Simulation summary

* CuPt (P4/mmm): DFT (PBE) (remark: doubtful: the cell and its end members may not have kept one structure) ΔE_mix vs. Fm-3m Pt and Fm-3m Cu -125.0 meV atom⁻¹